| Formula | System | Method | Isotropic HFCC for ¹³C [MHz] | Anisotropic ¹³C HFC A_aniso (A∥ = A_iso + 2A_aniso) [MHz] | Atomic spin population (Voronoi partitioning) [electrons] |
|---|---|---|---|---|---|
| 4H-carborundum | Mg–P complex (Mg_Si–P_C), 4H polytype, charge 0, spin 1/2, on the quasi-cubic site of C and the quasi-cubic site of Si, about Cs symmetry, nucleus: C with 4 Si at 1.88 to 1.90 Å, 2.83 Å from the atom with the most spin, mean of 2 alike | DD-PBE0 on HSE06 geometries | 10.2 | 6.97 | 0.061 |